Calculated properties

| crystal | space group | system | theory | remark | result |
|---|---|---|---|---|---|
| cluster of 5 Co atoms on α-cristobalite SiO2(101) with 4.9 surface Cl per nm² | - | lowest-energy isomer identified, without surface reaction | r2SCAN+rVV10 | this method missed its lab check; an atom lies within the surface; includes the cost of raising sunken adatoms to the surface; rests on an intact structure that is metastable against reacting with the surface; the heaped form may be barely stable, or a saddle | binding energy per atom against isolated adatoms (positive if bound) 1.54 eV |
| amorphous-state AlOF | - | ligand transfer F* + SiHCl(CH3)2 → H* + SiFCl(CH3)2, which hands H to a top Al atom (originally bonded to 4 F and 2 O), 1.39 nm² slab cell | ωB97M-V//r2SCAN+rVV10 | not checked against measurements; one site of one small amorphous model; the starting site has a lower form | adsorption energy before reaction (negative if bound) -0.89 eV; reaction energy (from the separated reactants to the separated products) 0.49 eV; reaction energy (from the separated reactants to the adsorbed products, before desorption) 0.57 eV |
| Ti-for-Si substitution in the near-interface region of SiO2 on polar-oriented 4H-SiC | - | SiC side of interface 2 between C-face 4H-SiC(000-1) and SiO2, depth 1.3 Å, site with bonds to 4 C | DFT-HSE06 | one site in one model; its depth differs with its charge | net spin moment (charge state -2) 0.00 μB; length of the Ti atom's shortest bond, to O (charge state -2) 1.880 Å; intrinsic atomic orbital (IAO) charge of the Ti atom (charge state -2) 1.36 e |
| the reaction AlCpCl* → Al(Cp)* + Cl* on Al/Cu-terminated θ-CuAl2(101) | - | - | optB88-vdW//rev-vdW-DF2 | this method puts whole depositions too far uphill | reaction energy (each species adsorbed separately) 0.04 eV |
| sandwich of non-crystalline ZrO2 between TiN(001) slabs (oxygen content raised by 5.2 atoms per nm²) | - | O vacancy (1.9 Å into the amorphous ZrO2 from the electrode's outer plane; nearest its centre are Ti at 2.2 Å, O at 2.4 Å and Zr at 2.4 Å) in a stack | PBEsol on r2SCAN geometries | atoms' shifts narrowly missed their lab check; one small model of the interface; a lower structure may be missing | initial-state Ti 2p binding-energy shift caused by the defect (one atom 3.4 Å from the defect's centre, the lower in value of 2 sorts there) 0.07 eV; initial-state Ti 2p binding-energy shift caused by the defect (one atom 3.4 Å from the defect's centre, the higher in value of 2 sorts there) 0.13 eV; initial-state Ti 2p binding-energy shift caused by the defect (mean over 2 atoms 3.6 Å from the defect's centre) 0.12 eV |
| Al1 Ni3 | Pm-3m | anti-site disordering, long-range order 0.74, with 1 for full order and 0 for random, initialized ferromagnetically, frozen ions, averaged over directions, 1/ρ = 1/ρ↑ + 1/ρ↓ | PBEsol + Kubo-Greenwood | not checked against measurements; spin mixing could raise it; spin-orbit coupling, which is left out, would probably raise it; functionals differ widely on it; any ferromagnetism of this host is weak, and may not be real | residual resistivity 73.7 μΩ cm |
| t-phase (P42/nmc) ZrO2(100) capacitor with shorted top and bottom Ir(110) electrodes | - | 8 cation planes thick, clamped to the polar phase's lattice, pseudocubic indices, fourfold axis in the plane along the polar phase's long axis, fcc Ir strained to fit the film, abrupt single-domain model, planes counted from an interface, mean of both sides | r2SCAN+rVV10 | not checked against measurements | density of states at the Fermi level in cation plane 1 0.0665 per eV per cation; density of states at the Fermi level in cation plane 2 0.00315 per eV per cation; density of states at the Fermi level in cation plane 3 0.000255 per eV per cation; density of states at the Fermi level in cation plane 4 2.1e-05 per eV per cation |
| gas-phase reaction Ta(CH3O)Br4 + CH3OH → Ta(CH3O)2Br3 + HBr | - | - | PW6B95-D3(BJ)//ωB97X-D3(BJ) | the same calculation in ωB97M-V missed its lab check on activation energies | activation enthalpy at 298 K (from separated reactants, singlet path) -8.5 kJ/mol |
| amorphous InGaZnO4 of low density (5.24 g/cm³) | - | O atom (neighbours Zn at 1.95 Å (which has 4 O), Zn at 2.06 Å (4 O), In at 2.13 Å (5 O), In at 2.26 Å (4 O); 3.2 Å from the defect) at an O vacancy holding one H (charge 0; as H on metal; the missing O was bonded to 2 In and 1 Ga; nearest metals Ga at 2.0 Å, In at 2.3 Å, In at 2.9 Å, Ga at 3.0 Å and In at 3.5 Å) | LAK on r2SCAN geometries | not checked against measurements; a learned potential made the glass; it may ionize in a larger cell; this form is never the stable one in HSE06 | isotropic ¹⁷O hyperfine coupling -104 MHz; principal ¹⁷O hyperfine value (smallest in size) -96.0 MHz; principal ¹⁷O hyperfine value (middle in size) -96.0 MHz; principal ¹⁷O hyperfine value (largest in size) -121 MHz |
| aqueous oxidation of the Si-H bond of Si(SiH3)2(OH)-H (a cluster model of silicon) by H2O2 with HF | - | stepwise oxidation by 1 molar preassociated etchant with 3 added explicit waters | LC-ωPBE-D3(BJ)/SMD//B3LYP-D4 | this method missed its lab check; the change with temperature is unreliable | log10 of the Eyring rate per bond in s⁻¹ (80 °C, 1 mol/L of preassociated etchant) -7.4 |
| Al2 Pt1 | Fm-3m | Si_Pt defect | DFT-r2SCAN | not checked against measurements | solution energy (against bulk Si and bulk Pt) 2.13 eV |
| bare Rh(111) surface | - | band of the C-H stretch of CH3 bonded to N (the higher in wavenumber of 2 such; 2 modes per cell) at the reacting site before the step NMe2* + H* → HNMe2 (earlier: HNMe2 dissociates at a bond to H), 1.0 nm² per periodic cell | rev-vdW-DF2 | - | mean length of the stretching bonds 1.107 Å |